Computed values

tetragonal SrZrN₂ (P4/nmm) by r2SCAN meta-GGA => ΔE_f -1.56 eV atom⁻¹
orthorhombic Ba₄Zn₃Si (Pmm2) by r2SCAN meta-GGA (remark: metallic, and in good metals electrons carry most of the heat) => K/μ 2.39, longitudinal wave velocity 2.82 km/s, speed of sound (transverse waves) 1.46 km/s, v_m 1.64 km/s, Debye temperature θ_D 151 K, κ_L,min 0.31 W m⁻¹ K⁻¹
monoclinic KCrP₂Se₃S₄ (C2) by HSE06 hybrid DFT => computed E_gap 2.69 eV
C11H13NO3S (P-1) by r2SCAN+rVV10 => 2p orbital population per N atom (occupied states) 3.4, centroid of the occupied N 2p PDOS (E_VBM = 0) -4.90 eV, 3p orbital population per S atom (occupied states) 1.5, centroid of the occupied S 3p PDOS (E_VBM = 0) -7.35 eV
monoclinic Sc₃Rh₂Si₄ (C2/m) by r2SCAN meta-GGA => ΔE_f -0.98 eV atom⁻¹
tetragonal YFe₄Si₆ (I-42m) by r2SCAN meta-GGA => Y-site V_zz 11.3 ×10²¹ V/m², EFG asymmetry parameter η at the Y site 0.11, Fe-site V_zz 4.49 ×10²¹ V/m², EFG asymmetry parameter η at the Fe site 0.46
rhombohedral K₆GeBr₈ (R-3) by r2SCAN+rVV10 => m_e* 2.60 m0
triclinic CsSbH₂Cl₈ (P-1) by r2SCAN+rVV10 => shear modulus of elasticity 6.7 GPa, modulus of elasticity 16.7 GPa, ν 0.26, mass per unit volume 2.93 g/cm³, bulk modulus (K) 11.3 GPa, A^U 1.2
rhombohedral FeCrO₃ (R-3) by r2SCAN+U shifted to the HSE06 gap => direct absorption edge (α = 1 μm⁻¹) 2.84 eV, computed onset energy in excess of the band gap E_g 0.09 eV, direct absorption edge (α = 10 μm⁻¹) 3.05 eV, direct absorption coefficient at 589 nm 0.00 per μm, photovoltaic efficiency limit of a 0.5 μm film from direct optical transitions 6.3 %
hexagonal FrHgAs (P6₃/mmc) by r2SCAN+rVV10 => real permittivity ε′ at 633 nm 8.1, imaginary permittivity ε″ at 633 nm 6.3
monoclinic C₈H₁₆N₂S₄ (P2₁/c) by r2SCAN+rVV10 => computed E_g^dir 3.46 eV
orthorhombic Cs₂ZnTiSe₄ (Fddd) by r2SCAN+rVV10 => V/N 33.3 Å³ per atom
rhombohedral Pd₂Cu₂Sb (R-3m) by r2SCAN meta-GGA => R at λ = 450 nm 39 %, R at λ = 550 nm 44 %, R at λ = 633 nm 58 %, R at λ = 650 nm 61 %
monoclinic RbFeRu₂O₈ (C2/m) by HSE06 hybrid DFT => computed E_g^dir 1.78 eV
tetragonal Sc₂PtGa₂ (P4/mbm) by r2SCAN meta-GGA => density of states at the Fermi level 0.55 per eV per atom
Ba5As3H (P63/mcm) by r2SCAN+SOC => valence-band spin-splitting energy 0.00 meV, linear spin-splitting coefficient for holes 0.00 eV Å, CB spin splitting 0.00 meV, coefficient α of the linear-in-k spin splitting in the conduction band 0.00 eV Å
C36H44 (P-1) by r2SCAN+rVV10 => mean Bader effective charge Q_B of C -0.01 e, mean Bader effective charge Q_B of H 0.01 e
monoclinic PdZn (C2/m) by r2SCAN meta-GGA => maximum ρλ over the transport axes 13.8 ×10⁻¹⁶ Ω m²
FeBeSi (Fdd2) by r2SCAN shifted to the HSE06 gap => computed onset energy in excess of the band gap E_g 0.11 eV, direct absorption edge (α = 10 μm⁻¹) 1.69 eV, direct absorption coefficient at 589 nm 66 per μm, photovoltaic efficiency limit of a 0.5 μm film from direct optical transitions 27.6 %
rhombohedral TmNpO₄ (R-3m) by r2SCAN meta-GGA => first-neighbor distance r(Np–O) 2.12 Å, first-neighbor distance r(Tm–O) 2.28 Å
rhombohedral Y₄Mg₃In (R-3m) by r2SCAN meta-GGA => ħω_p 2.79 eV, rms band velocity at the Fermi level 3.01 ×10⁵ m/s, figure of merit ρ_0λ 20.4 ×10⁻¹⁶ Ω m², smallest intraband plasma frequency 2.76 eV, Drude plasma energy (maximum over directions) 2.80 eV, resistivity × MFP along the best axis 20.0 ×10⁻¹⁶ Ω m²
tetragonal Sc₄Au₅Zn (P4/mmm) by r2SCAN meta-GGA => DOS at E_F with SOC 0.48 per eV per atom
triclinic C₁₆H₁₁AgF₂N₃O₂P (P-1) by r2SCAN+rVV10 => stiffness coefficient c44 8.4 GPa, stiffness coefficient c55 25.7 GPa, stiffness coefficient c66 4.8 GPa, stiffness coefficient c14 -4.0 GPa, stiffness coefficient c15 -8.1 GPa, stiffness coefficient c16 1.5 GPa
monoclinic Ba₂AgAl₃ (Cm) by r2SCAN meta-GGA (remark: metallic, and in good metals electrons carry most of the heat) => K/μ 2.32, longitudinal wave velocity 3.47 km/s, speed of sound (transverse waves) 1.82 km/s, v_m 2.03 km/s, Debye temperature θ_D 197 K, κ_L,min 0.42 W m⁻¹ K⁻¹
rhombohedral Zr₃TaZn₈ (R3m) by r2SCAN meta-GGA => density of states at the Fermi level 0.39 per eV per atom
tetragonal Ca₂Pt₇AlSi₃ (I-4m2) by r2SCAN meta-GGA => Ca 3d PDOS at E_F (states/eV/Ca atom) 0.15, Pt 5d PDOS at E_F (states/eV/Pt atom) 0.14, Al 3p PDOS at E_F (states/eV/Al atom) 0.14, Si 3p PDOS at E_F (states/eV/Si atom) 0.33
C9H13NOS2 (P21/m) by HSE06 hybrid DFT => computed E_gap 3.77 eV
monoclinic K2TeBr6 (P21/c) by r2SCAN+SOC => valence-band spin-splitting energy 0.00 meV, linear spin-splitting coefficient for holes 0.00 eV Å, CB spin splitting 0.00 meV, coefficient α of the linear-in-k spin splitting in the conduction band 0.00 eV Å
hexagonal Y₅As₃ (P6₃/mcm) by r2SCAN meta-GGA => maximum ρλ over the transport axes 31.5 ×10⁻¹⁶ Ω m²
orthorhombic BaFe₂(P₂O₇)F₂ (Pmmn) by r2SCAN+U => effective electron mass in the a direction 7.7 m0, electron effective mass m_e* along the b direction 25 m0, electron effective mass m_e* along the c direction 40 m0
tetragonal Fr₂KMn₂F₇ (I4/mmm) by r2SCAN+U => mean Bader effective charge Q_B of Fr 0.92 e, mean Bader effective charge Q_B of K 0.91 e, mean Bader effective charge Q_B of Mn 1.64 e, mean Bader effective charge Q_B of F -0.86 e
trigonal Ti₃NbGa₂C₂ (P3m1) by r2SCAN meta-GGA => first-neighbor distance r(Ti–C) 2.10 Å, first-neighbor distance r(Nb–C) 2.19 Å, first-neighbor distance r(Ti–Ga) 2.81 Å